Calculated properties

Within r2SCAN+U, the (011) surface of Mn3(PO4)2 (P21/c) (ending in half a plane of O over Mn, half a plane of O and P, from the bulk band edges) is found to have an electron affinity of 2.85 eV.
Within HSE06, the (101) surface plane of inverse spinel Ga2CuO4 (No. 74) (top layer a half layer of Cu, then Ga, from the bulk band edges) is found to have an electron affinity of 3.66 eV.